Computed values

DFT-PBEsol gives Mn3FeC4 in Pmm2 an energy of formation of 0.21 eV per atom.
SevenNet-0+D3(BJ) (machine-learned potential) predicts that Zr3S2Se4 in C2/m has an energy of formation of -1.43 eV per atom.
DFT-PBEsol predicts that AgAu$_{3}$Al$_{2}$ in Amm2 has an energy of formation of -0.32 eV per atom.
mBEEF predicts that AsP in C2/m (remark: doubtful: it includes the strain energy of another functional's geometry) has an energy of formation of 0.12 eV per atom.
DFT-r2SCAN predicts that MgV$_{4}$AlC$_{2}$ in P$\bar{6}$m2 has an energy of formation of -0.47 eV per atom.
PET-MAD-S 1.6 (machine-learned potential) predicts that PdNb$_{2}$Se$_{3}$S$_{3}$ in Cm (remark: doubtful: it includes the strain energy of another functional's geometry) has an energy of formation of -0.90 eV per atom.
DFT-r2SCAN predicts that NbWSi$_{2}$C$_{4}$ in P3m1 has an energy of formation of 0.05 eV per atom.
PET-OMat-S (machine-learned potential) predicts that Cd$_{4}$HgS$_{3}$Te$_{2}$ in Cm has an energy of formation of -0.47 eV per atom.
rev-vdW-DF2 predicts that TiMo2Al2 in P4/mbm (remark: doubtful: it includes the strain energy of another functional's geometry) has an energy of formation of -0.20 eV per atom.
PET-OMat-S (machine-learned potential) gives TiTa$_{5}$Ni$_{2}$ in P$\bar{4}$m2 an energy of formation of -0.10 eV per atom.
rVV10 predicts that InGaSe$_{3}$ in C2/m has an energy of formation of -0.45 eV per atom.
DFT-HSE06 gives MgCdZnHgS$_{4}$ in I$\bar{4}$ an energy of formation of -0.86 eV per atom.
WC gives Co4FeNi3 in P-6m2 (remark: doubtful: it includes the strain energy of another functional's geometry) an energy of formation of -0.01 eV per atom.
DFT (LDA) predicts that HfZr$_{2}$PtAu$_{2}$Al$_{3}$ in Amm2 (remark: doubtful: it includes the strain energy of another functional's geometry) has an energy of formation of -0.84 eV per atom.
DFT-HSE06 gives Ti5W in Cmmm an energy of formation of 0.07 eV per atom.
DFT (LDA) predicts that Mn$_{4}$Co$_{8}$ZnIn$_{3}$ in Pm$\bar{3}$m has an energy of formation of 0.09 eV per atom.